Calculations on rhombohedral perovskite lanthanum aluminate with r2SCANh yield a ΔHf of -3.7 eV atom⁻¹. Measurements on LaAlO3 (R-3c) find a formation enthalpy of -3588 kJ/mol for La2Al2O6 (298 K).

Calculations on Ca4Ta2O9 (P-3c1) with r2SCAN+rVV10 yield a ΔHf of -3.4 eV atom⁻¹.

With PBEsol, we obtain for lead sesquioxide (P2_1/c, No. 14) a ΔHf of -1.0 eV atom⁻¹. Experimentally, it has a formation enthalpy of -491.7 kJ/mol (298 K).

With r2SCAN, we obtain for Sc2ZrN2 (Immm) a ΔHf of -1.7 eV atom⁻¹.

Calculations on Hf3InN (Pm-3m, No. 221) with r2SCAN yield a ΔHf of -0.8 eV atom⁻¹.

With r2SCAN+rVV10, we obtain for CaMgBi (Pnma) a ΔHf of -0.6 eV atom⁻¹.

With r2SCAN+rVV10, we obtain for ordered AgGaTe1.5S0.5 (C2, No. 5) a ΔHf of -0.4 eV atom⁻¹.

With r2SCAN+rVV10, we obtain for InGaAlSb3 (Imm2, No. 44) a ΔHf of -0.2 eV atom⁻¹.

With r2SCAN+rVV10, we obtain for LaBiSb (P4/nmm, No. 129) a ΔHf of -0.9 eV atom⁻¹.

Calculations on BaSnP (P4/nmm, No. 129) with r2SCAN yield a ΔHf of -0.9 eV atom⁻¹.

With r2SCAN, we obtain for iron (Im-3m, No. 229) (spin-unpolarized) a ΔHf of 1.1 eV atom⁻¹.

With r2SCAN, we obtain for calcium metaniobate (P2_1/c, No. 14) a ΔHf of -3.1 eV atom⁻¹. When CaNb2O6 (Pbcn) is measured, the formation enthalpy is -3.0807 eV/atom (298 K).

Calculations on BaCd4Ge2 (P4_2/mnm, No. 136) with r2SCAN yield a ΔHf of -0.2 eV atom⁻¹.

With r2SCAN, we obtain for Y5Mg4Ru4 (I4/m) a ΔHf of -0.2 eV atom⁻¹.

Calculations on Ca2InN (Cmcm) with PBEsol yield a ΔHf of -0.8 eV atom⁻¹.

Calculations on SrGa2Se2S2 (Fddd) with r2SCAN+rVV10 yield a ΔHf of -1.3 eV atom⁻¹.